formula; space group; theory; mean atomic volume [A^3/atom]
PI₃; P2₁3; HSE06+D3; 39.0
BeSiO3; Cc; r2SCAN; 10.5